{"compound": "SnGeSSe", "space_group": "P21/m", "method": "GLLB-SC", "computed Eg^dir [eV]": 1.560}
{"compound": "ZrMoSeTe3", "space_group": "Pm", "method": "r²SCAN+rVV10", "remark": "doubtful: it includes the strain energy of another functional's geometry", "E_f [eV/atom]": -0.66}
{"compound": "Al3BN4", "system": "two-dimensional structure", "method": "DFT-LDA", "average in-plane Young's modulus of the sheet [N/m]": 139.8}
{"compound": "BiCuSeO", "space_group": "P4/nmm", "system": "neutral O vacancy, 32-atom cell, from the pure elements", "method": "SevenNet-0 (machine-learned potential)", "formation energy E_f [eV]": 3.61}